TASK on r²SCAN geometries gives 4H-SiC (P63mc) with Mg on 2.78% of the C sites (1.3×10²¹ cm⁻³) (periodic array of neutral dopants, site beside 4 Si (quasi-cubic), at the undoped r2SCAN lattice, site symmetry 1, no spin-orbit coupling) (remark: not checked against measurements; another form is close in energy, and other methods may prefer it) a shift on doping of the fourth-lowest level into which the conduction band edge splits of 0.481 eV and a spectral weight of the fourth-lowest level into which the conduction band edge splits of 18 %.

r2SCAN gives P-4m2 InAlP2 with 6.8×10²⁰ C atoms/cm³ occupying 6.25% of the Al positions (ordered alloy, charge-neutral dopants repeated periodically, cell at the pristine-host r2SCAN lattice, dopant site symmetry m (Cs), spin-orbit omitted) (remark: not checked against measurements; another form is close in energy, and other methods may prefer it) a shift on doping of the fourth-lowest level into which the conduction band edge splits (minority spin) of 0.182 eV and a spectral weight of the fourth-lowest level into which the conduction band edge splits (minority spin) of 26 %.

HSE06 on r²SCAN geometries predicts that 3C-SiC (F-43m) with Mn on 3.12% of the C sites (1.5×10²¹ cm⁻³) (periodic array of neutral dopants, at the undoped r2SCAN lattice, site symmetry m, no spin-orbit coupling) (remark: not checked against measurements; another form is close in energy, and other methods may prefer it) has a shift on doping of the fourth-lowest level into which the conduction band edge splits (minority spin) of 0.367 eV, a spectral weight of the fourth-lowest level into which the conduction band edge splits (minority spin) of 22 %, a shift on doping of the fifth-lowest level into which the conduction band edge splits (minority spin) of 0.427 eV and a spectral weight of the fifth-lowest level into which the conduction band edge splits (minority spin) of 22 %.

LAK on r²SCAN+rVV10 geometries gives Os-substituted 2H-WS2 (P63/mmc, 4.17% of W replaced, N_Os = 7.7×10²⁰ cm⁻³) (bulk van der Waals crystal, ordered neutral dopants, lattice fixed at undoped-host r2SCAN+rVV10 values, mm2 (C2v) site, without spin-orbit coupling) (remark: not checked against measurements) a shift on doping of the fourth-lowest level into which the conduction band edge splits of 0.026 eV, a spectral weight of the fourth-lowest level into which the conduction band edge splits of 19 %, a shift on doping of the fifth-lowest level into which the conduction band edge splits of 0.325 eV and a spectral weight of the fifth-lowest level into which the conduction band edge splits of 9 %.

TASK on r²SCAN+rVV10 geometries gives Os-substituted 2H-WSe2 (P63/mmc, 4.17% of W replaced, N_Os = 6.7×10²⁰ cm⁻³) (bulk van der Waals crystal, ordered neutral dopants, lattice fixed at undoped-host r2SCAN+rVV10 values, mm2 (C2v) site, without spin-orbit coupling) (remark: not checked against measurements) a shift on doping of the fourth-lowest level into which the conduction band edge splits of 0.066 eV, a spectral weight of the fourth-lowest level into which the conduction band edge splits of 14 %, a shift on doping of the fifth-lowest level into which the conduction band edge splits of 0.292 eV and a spectral weight of the fifth-lowest level into which the conduction band edge splits of 9 %.